formula  case  method  remark  result
reaction Rh(hfac)* + H* → Rh* + Hhfac* on Rh(211)  Hhfac: hexafluoroacetylacetone (enol), hfac: hexafluoroacetylacetonate  harmonic transition-state theory on RPBE//rev-vdW-DF2  the saddle is only one stage's, and another may be higher; DFT didn't follow the whole path  base-10 logarithm of the per-site forward rate constant in s⁻¹ at 200 °C and unit coverages 2.8; base-10 logarithm of the per-site forward rate constant in s⁻¹ at 300 °C and unit coverages 4.7; base-10 logarithm of the per-site forward rate constant in s⁻¹ at 400 °C and unit coverages 6.0; log10 of the reverse rate constant in s⁻¹ at 300 °C, per site at unit coverages 8.0
formation of WO* and N(CH₃)₂* from WO(N(CH₃)₂)* on the (110)-oriented W surface  -  harmonic transition-state theory on r2SCAN+rVV10//rev-vdW-DF2  the same calculation in rev-vdW-DF2 missed its lab check on barriers  log10(k1/s⁻¹), forward step, T = 200 °C 0.1; log10(k1/s⁻¹), forward step, T = 300 °C 2.4; log10(k1/s⁻¹), forward step, T = 400 °C 4.0; log10 of the reverse rate constant in s⁻¹ at 300 °C, per site at unit coverages 9.4
N-transfer step from adsorbed NH₂N to the Ir(211) surface, NH₂N* → NH₂* + N*  -  harmonic transition-state theory on r2SCAN+rVV10//rev-vdW-DF2  the same calculation in rev-vdW-DF2 missed its lab check on barriers  log10(k1/s⁻¹), forward step, T = 200 °C 6.1; log10(k1/s⁻¹), forward step, T = 300 °C 7.2; log10(k1/s⁻¹), forward step, T = 400 °C 7.9; log10 of the reverse rate constant in s⁻¹ at 300 °C, per site at unit coverages -7.8
the reaction SiH2CH3* → CH3* + SiH2* on Ni(111)  -  harmonic transition-state theory on optB88-vdW//rev-vdW-DF2  the same calculation in rev-vdW-DF2 missed its lab check on barriers  log10(k1/s⁻¹), forward step, T = 200 °C 1.8; log10(k1/s⁻¹), forward step, T = 300 °C 3.6; log10(k1/s⁻¹), forward step, T = 400 °C 4.9; log10 of the reverse rate constant in s⁻¹ at 300 °C, per site at unit coverages 7.9
the reaction MoOBr3* → MoOBr2* + Br* on Mo(110) precovered with 8.9 C per nm²  1.12 nm² cell  harmonic transition-state theory on r2SCAN+rVV10//rev-vdW-DF2  the same calculation in rev-vdW-DF2 missed its lab check on clean surfaces' barriers; the surface itself rearranges; an adsorbed state may be short-lived; the layer has a lower arrangement that the search missed; may include a further rebuilding of the surface  log10(k1/s⁻¹), forward step, T = 200 °C 12.4; log10(k1/s⁻¹), forward step, T = 300 °C 12.4; log10(k1/s⁻¹), forward step, T = 400 °C 12.4
SiF₂CH₃(ads) → SiFCH₃(ads) + F(ads) on Si-terminated CoSi₂(111)  -  harmonic transition-state theory on r2SCAN+rVV10//rev-vdW-DF2  the same calculation in rev-vdW-DF2 missed its lab check on barriers  log10(k1/s⁻¹), forward step, T = 200 °C 7.4; log10(k1/s⁻¹), forward step, T = 300 °C 8.3; log10(k1/s⁻¹), forward step, T = 400 °C 8.9; log10 of the reverse rate constant in s⁻¹ at 300 °C, per site at unit coverages 10.4
the reaction CH2CHCHCH* → CHCHCHCH* + H* on Ru(0001)  -  harmonic transition-state theory on RPBE//rev-vdW-DF2  -  log10(k1/s⁻¹), forward step, T = 200 °C 9.0; log10(k1/s⁻¹), forward step, T = 300 °C 9.6; log10(k1/s⁻¹), forward step, T = 400 °C 10.0; log10 of the reverse rate constant in s⁻¹ at 300 °C, per site at unit coverages 6.1
the reaction CH3OH* → CH3O* + H* on Si-terminated hexagonal MoSi2(10-11)  -  harmonic transition-state theory on RPBE//rev-vdW-DF2  -  log10(k1/s⁻¹), forward step, T = 200 °C 9.7; log10(k1/s⁻¹), forward step, T = 300 °C 10.3; log10(k1/s⁻¹), forward step, T = 400 °C 10.7; log10 of the reverse rate constant in s⁻¹ at 300 °C, per site at unit coverages 1.6; log10 of the reactive sticking probability at 300 °C -6.3
reaction Al(CH3CH(CH2)CH3)3F* + TiF3* → Al(CH3CH(CH2)CH3)2F* + Ti(CH3CH(CH2)CH3)F3* on Al-terminated γ-TiAl(110)  -  harmonic transition-state theory on rev-vdW-DF2  this method missed its lab check on barriers  base-10 logarithm of the per-site forward rate constant in s⁻¹ at 200 °C and unit coverages 8.5; base-10 logarithm of the per-site forward rate constant in s⁻¹ at 300 °C and unit coverages 9.2; base-10 logarithm of the per-site forward rate constant in s⁻¹ at 400 °C and unit coverages 9.7; log10 of the reverse rate constant in s⁻¹ at 300 °C, per site at unit coverages 3.2
the reaction CHCHCHCHCCH* → CHCHCHCCH* + CH* on Al-terminated θ-CuAl2(001)  -  harmonic transition-state theory on optB88-vdW//rev-vdW-DF2  the same calculation in rev-vdW-DF2 missed its lab check on barriers; the surface itself rearranges  log10(k1/s⁻¹), forward step, T = 200 °C 1.6; log10(k1/s⁻¹), forward step, T = 300 °C 3.7; log10(k1/s⁻¹), forward step, T = 400 °C 5.2; log10 of the reverse rate constant in s⁻¹ at 300 °C, per site at unit coverages 2.3
reaction cyclo[CH2CH2CH2CH2CH2]* → cyclo[CH2CH2CH2CH2CH]* + H* on Mo/N-terminated β-Mo2N(001)  -  harmonic transition-state theory on RPBE//rev-vdW-DF2  the reactant is unbound in this method, so this means little  log10(k1/s⁻¹), forward step, T = 200 °C 4.3; log10(k1/s⁻¹), forward step, T = 300 °C 5.8; log10(k1/s⁻¹), forward step, T = 400 °C 6.8
the reaction CH3C(CH2)N* → CH3C(CH)N* + H* on Si-terminated Mo3Si(110)  -  harmonic transition-state theory on rev-vdW-DF2  this method missed its lab check on barriers  log10(k1/s⁻¹), forward step, T = 200 °C 4.7; log10(k1/s⁻¹), forward step, T = 300 °C 6.2; log10(k1/s⁻¹), forward step, T = 400 °C 7.2; log10 of the reverse rate constant in s⁻¹ at 300 °C, per site at unit coverages 6.4
Co(0001) surface reaction iPr-MeAMD(ad) + CH₃OH(ad) → H(iPr-MeAMD)(ad) + CH₃O(ad)  HiPr-amd: N,N'-diisopropylacetamidine, iPr-amd: N,N'-diisopropylacetamidinate  harmonic transition-state theory on r2SCAN+rVV10//rev-vdW-DF2  the same calculation in rev-vdW-DF2 missed its lab check on barriers  base-10 logarithm of the per-site forward rate constant in s⁻¹ at 200 °C and unit coverages 8.5; base-10 logarithm of the per-site forward rate constant in s⁻¹ at 300 °C and unit coverages 9.1; base-10 logarithm of the per-site forward rate constant in s⁻¹ at 400 °C and unit coverages 9.4; log10 of the reverse rate constant in s⁻¹ at 300 °C, per site at unit coverages 7.7
the reaction HF* → F* + H* on Si-terminated tetragonal WSi2(112)  -  harmonic transition-state theory on RPBE//rev-vdW-DF2  -  log10(k1/s⁻¹), forward step, T = 200 °C 7.5; log10(k1/s⁻¹), forward step, T = 300 °C 8.2; log10(k1/s⁻¹), forward step, T = 400 °C 8.6; log10 of the reverse rate constant in s⁻¹ at 300 °C, per site at unit coverages -8.4; log10 of the reactive sticking probability at 300 °C -5.2
the reaction cyclo[CCHCH2CHCHCHCHCH]* → cyclo[CCCH2CHCHCHCHCH]* + H* on Cu(111)  -  harmonic transition-state theory on r2SCAN+rVV10//rev-vdW-DF2  the same calculation in rev-vdW-DF2 missed its lab check on barriers  log10(k1/s⁻¹), forward step, T = 200 °C 3.3; log10(k1/s⁻¹), forward step, T = 300 °C 5.1; log10(k1/s⁻¹), forward step, T = 400 °C 6.4; log10 of the reverse rate constant in s⁻¹ at 300 °C, per site at unit coverages 5.5
reaction H2* → 2 H* on Al/Ni-terminated NiAl(110) precovered with 7.5 Al(CH3) per nm²  supercell area of 0.94 nm²  harmonic transition-state theory on optB88-vdW//rev-vdW-DF2  the same calculation in rev-vdW-DF2 missed its lab check on clean surfaces' barriers; the layer rearranges into a higher form than its reference, and a lower one may exist; a lower path, on which other bonds change too, may exist; DFT didn't follow the whole path  log10(k1/s⁻¹), forward step, T = 200 °C -5.4; log10(k1/s⁻¹), forward step, T = 300 °C -2.7; log10(k1/s⁻¹), forward step, T = 400 °C -0.8; log10 of the reverse rate constant in s⁻¹ at 300 °C, per site at unit coverages -0.3; log10 γ (reaction probability per gas-phase collision with the surface, no blocking by the layer, 300 °C) -14.2
surface reaction AlH(CH₃)₂* + IrF₆* ⟶ AlH(CH₃)₂F* + IrF₅* on the Al/Ir-terminated IrAl(110) slab  -  harmonic transition-state theory on rev-vdW-DF2  this method missed its lab check on barriers; a bond is so stretched that an adsorbate may be little more than its pieces; the surface itself rearranges; the barrier may be far too high, as the path may not begin at the reactant's lowest pose; the saddle is mainly another motion than the bond's breaking; further bonds break past the saddle  base-10 logarithm of the per-site forward rate constant in s⁻¹ at 200 °C and unit coverages 5.1; base-10 logarithm of the per-site forward rate constant in s⁻¹ at 300 °C and unit coverages 6.3; base-10 logarithm of the per-site forward rate constant in s⁻¹ at 400 °C and unit coverages 7.2
reaction Ta((CH3)3CN)* → TaN* + CH3C(CH3)CH3* on N-terminated ε-TaN(10-11)  -  harmonic transition-state theory on r2SCAN+rVV10//rev-vdW-DF2  the same calculation in rev-vdW-DF2 missed its lab check on barriers; a lower path, on which other bonds change too, may exist; the barrier may be too low, as DFT didn't follow the whole path  log10(k1/s⁻¹), forward step, T = 200 °C -0.6; log10(k1/s⁻¹), forward step, T = 300 °C 1.9; log10(k1/s⁻¹), forward step, T = 400 °C 3.6; log10 of the reverse rate constant in s⁻¹ at 300 °C, per site at unit coverages -5.6